Task: estimate the r2SCAN, harmonic result for YCoGa₃Ge (space group Cmcm) (element: Ga).
Answer: r2SCAN rms vibrational amplitude of Ga per Cartesian direction at 298 K 0.09 Å